DFT results

SCAN gives HfAuAl (F$\bar{4}$3m) (+1% biaxial strain in the (001) plane) a calculated band-gap energy of 0.8 eV.
PBE0-1/3 gives Na$_2$InGaSe$_4$ (I$\bar{4}$) (at 1.5 GPa) a calculated band-gap energy of 3.9 eV.
LC-ωPBE gives TlNO$_3$ (R3m) (on the lattice of KNO3) a calculated band-gap energy of 8.8 eV.
r2SCANh+SOC predicts that Hg$_2$SeS (C2/m) has a calculated band-gap energy of 0.9 eV.